Calculated properties

According to PET-MAD-S 1.6 (machine-learned potential), monoclinic MgInS$_{2}$I [P2/m, no. 10] has a wavenumber of the lowest-lying optical phonon at the Brillouin zone centre (negative if imaginary) of 36.23 cm-1.
According to PET-OMat-S (machine-learned potential), hexagonal Sc$_{2}$FeO$_{3}$S [P$\bar{6}$m2, no. 187] (remark: doubtful: it relaxed to a cell whose proportions differ from the given one's by over 8%) has a wavenumber of the lowest-lying optical phonon at the Brillouin zone centre (negative if imaginary) of 31.70 cm-1.
At the r²SCAN+rVV10 level, hexagonal TiS$_{2}$ (titanium disulfide) [P6$_{3}$/mmc, no. 194] (-1.5% uniaxial deformation along [0001]) shows a wavenumber of the lowest-lying optical phonon at the Brillouin zone centre (negative if imaginary) of 27.95 cm-1.
At the GGA-PBE level, a free-standing 2D crystal of Pt$_{2}$SeTe shows a wavenumber of the lowest-lying optical phonon at the Brillouin zone centre (negative if imaginary) of 96.85 cm-1.
At the GGA-PBEsol level, orthorhombic In$_{2}$GaAlSb$_{4}$ [Pmm2, no. 25] shows a wavenumber of the lowest-lying optical phonon at the Brillouin zone centre (negative if imaginary) of 40.49 cm-1.
According to PET-OMAD-S+D3(BJ) (machine-learned potential), CaMgNH [I41md] has a wavenumber of the lowest-lying optical phonon at the Brillouin zone centre (negative if imaginary) of 144.4 cm-1.
At the EAM (force field) level, Fe3Pt2Ni7 [Pmmm] shows a wavenumber of the lowest-lying optical phonon at the Brillouin zone centre (negative if imaginary) of 77.36 cm-1.
At the GGA-PBE level, c-boron nitride (+1.2% uniaxial deformation along [110]) shows a wavenumber of the lowest-lying optical phonon at the Brillouin zone centre (negative if imaginary) of 994.8 cm-1 and a mean electronic dielectric constant ε$_{∞}$ of 4.626. In experiments on unstrained BN (cubic, F-43m), the electronic permittivity is 4.5 (300 K).
According to revPBE+D3(BJ), α′-Ag3In [Pm-3m] has a wavenumber of the lowest-lying optical phonon at the Brillouin zone centre (negative if imaginary) of 108.7 cm-1.
At the PET-OMat-S (machine-learned potential) level, AlB2-type ThNi$_{2}$ shows a wavenumber of the lowest-lying optical phonon at the Brillouin zone centre (negative if imaginary) of 87.51 cm-1.
According to GGA-PBE, cubic CeOS [F$\bar{4}$3m, no. 216] has a wavenumber of the lowest-lying optical phonon at the Brillouin zone centre (negative if imaginary) of 116.0 cm-1 and a birefringence (n$_{e}$ − n$_{o}$) of 0.000.
At the GGA-PBEsol level, rhombohedral AgCu$_{3}$O$_{2}$ [R$\bar{3}$m, no. 166] (at 16 GPa) shows a wavenumber of the lowest-lying optical phonon at the Brillouin zone centre (negative if imaginary) of 67.01 cm-1.
According to PET-OMat-S (machine-learned potential), monoclinic CoPdSi$_{2}$ [P2$_{1}$, no. 4] has a wavenumber of the lowest-lying optical phonon at the Brillouin zone centre (negative if imaginary) of 97.14 cm-1.
According to r²SCAN, hexagonal-diamond germanium (sheared by +2.4% between the [11$\bar{2}$0] and [0001] axes) has a wavenumber of the lowest-lying optical phonon at the Brillouin zone centre (negative if imaginary) of 54.36 cm-1.
At the GFN1-xTB (tight binding) level, PtS2 [P-3m1] shows a wavenumber of the lowest-lying optical phonon at the Brillouin zone centre (negative if imaginary) of -237.6 cm-1.
At the GGA-PBEsol level, trigonal Mg$_{2}$CdZnO$_{4}$ [P3m1, no. 156] (+2% biaxial (11$\bar{2}$0) strain at constant perpendicular cell length) shows a wavenumber of the lowest-lying optical phonon at the Brillouin zone centre (negative if imaginary) of 56.54 cm-1.